Calculated properties

SiH2I2* scission to SiH2I* + I* over Ni-terminated δ-phase Ni2Si (100) (lattice axes b < a < c) carrying 2.9 preadsorbed CH2CHCH2 per nm², A = 1.05 nm² by rev-vdW-DF2 (remark: the barrier may be too high, as the path starts above the reactants' lowest state; the saddle has no imaginary mode on a rigid slab; the layer rearranges into a higher form than its reference, and a lower one may exist; the barrier may be too low, as DFT didn't follow the whole path) → length of the breaking I-Si bond in the transition state 3.87 Å, Bader charge on the adsorbate in the transition state (net) -0.36 e, ΔE_ZPE‡ for the forward reaction 0.03 eV
orthorhombic Sb2Se3 in Pnma, substitutional barium on the antimony site, Wyckoff position 4c, coordinated by 6 Se at an average distance of 2.95 Å by r2SCAN+rVV10 → nearest-neighbour Ba–Se distance, charge state +1 3.13 Å, off-center distance of the Ba dopant, charge state +1 0.73 Å, nearest-neighbour Ba–Se distance, charge state -1 3.15 Å, off-center distance of the Ba dopant, charge state -1 0.49 Å
clean Ta(110), ordered monolayer of the carboxylic acid C7H6O2 (R-COOH → RCOO* + ½ H2, R = phenyl), grafting density 4.35 molecules/nm², 2 per simulation cell by rev-vdW-DF2 (remark: a carboxylate has bent over, and binds through its carbon too) → average number of bonds to the surface 7 per molecule, average adsorbate–substrate bond length d(O–Ta) 2.17 Å, average adsorbate–substrate bond length d(C–Ta) 2.48 Å
a-InGaZnO (In:Ga:Zn = 1:2:1), O atom (of a hydroxyl; neighbours Ga at 1.93 Å (which has 5 O), Ga at 1.94 Å (4 O); H at 0.970 Å; 0.97 Å from the defect) at interstitial H (charge +1; as a hydroxyl; nearest metals Ga at 2.5 Å, Ga at 2.5 Å, Zn at 2.9 Å, In at 3.0 Å and In at 3.9 Å) by r2SCAN ΔSCF (remark: a learned potential made the glass; without the cell's charged background, about 0.2 eV higher per unit of positive charge) → O 1s binding energy relative to the average for oxygen in the defect-free film 2.12 eV
lanthanum and tungsten co-doped ZrO2, monoclinic P21/c polymorph, 12.5% and 6.25% of cation sites respectively, σ = 0, single SQS configuration, Zr26La4W2O64 by DFT (r2SCAN) (remark: not checked against measurements; the monoclinic phase is strongly distorted) → average ion-clamped dielectric constant ε∞ 4.85
non-polar orthorhombic (Pbcn) Hf0.5Zr0.5O2 with Se on 3.12% of the anion sites, σ = 0, single SQS configuration, Hf16Zr16O62Se2 by r2SCAN+rVV10 → mean net Bader charge of Hf 2.72 e, mean net Bader charge of Zr 2.67 e, mean net Bader charge of O -1.36 e, mean net Bader charge of Se -1.06 e
orthorhombic (Pca2_1) Hf0.5Zr0.5O2(001) ferroelectric capacitor with W(110) electrodes at zero bias, film thickness 8 cation layers, ordered cations, bcc W constrained to the film's in-plane lattice, abrupt junctions, one domain, P vs. cubic fluorite, top interface fully Sc-substituted in its last cation plane and deficient by 1/2 O per cation of that plane, P towards the substituted interface by RPBE on r2SCAN+rVV10 geometries (remark: not checked against measurements; the film became distorted at an interface) → out-of-plane electric field Ez inside the film (negative if antiparallel to P) -3.0 MV/cm
clean Cu(100), C atom (in C5MoO5; bonded to O and Mo, and to Cu of the surface; one of 4 alike) of reacted Mo(CO)6 (split into C5MoO5 (on Cu) and CO (on Cu)), surface concentration Γ = 0.99 nm⁻² by RPBE ΔSCF on r2SCAN+rVV10 geometries (remark: its lab check passed, but had no case like this; other products may be lower) → C 1s core-level binding energy relative to EF (calibrated against one experimental peak) 285.83 eV
the gas-phase dissociative electron attachment e⁻ + SiF3(OAc) → SiF3⁻ + OAc by CCSD(T)//ωB97X-D3(BJ) (remark: not checked against measurements) → thermochemical onset at 0 K 3.11 eV
C-type Dy2O3, substitutional potassium on the dysprosium site, site 8a, first shell 6 × O at 2.28 Å on average, μi = μi(elemental) by hybrid DFT (HSE06) (remark: the guest's 4f shell is frozen; not checked against measurements) → defect formation energy at mid-gap 7.16 eV, favoured charge state with the Fermi energy at the middle of the band gap -2 e, formation energy at the VBM for charge state 0 10.71 eV, formation energy at the VBM for charge state -1 11.56 eV, formation energy at the VBM for charge state -2 12.62 eV
Al1 N1, substitutional chromium on the aluminum site, charge +2, spin 1/2, about Cs symmetry, nucleus: Cr with 4 N at 1.79 to 1.81 Å, part of the defect and with the most spin by hybrid DFT (HSE06) (remark: transition-metal guests' couplings missed their lab check; the orbital term is left out, and may be large) → smallest-magnitude principal HFCC Aii(⁵³Cr) -6.32 MHz, intermediate-magnitude principal HFCC Aii(⁵³Cr) -6.45 MHz, largest-magnitude principal HFCC Aii(⁵³Cr) 68.5 MHz, core-polarisation term in a_iso(⁵³Cr) 59.5 MHz
dissociation of HCO* into CH* and O* on the Si-terminated Mo3Si(110) surface precovered with 17.7 Si atoms/nm², A = 1.35 nm² by harmonic transition-state theory on rev-vdW-DF2 (remark: this method missed its lab check on clean surfaces' barriers; the surface itself rearranges; an adsorbed state may be short-lived; the search may have missed a lower arrangement of the layer) → log10 of the reverse rate coefficient in s⁻¹ per surface site at 300 °C, for unit coverages of the reacting species -5.9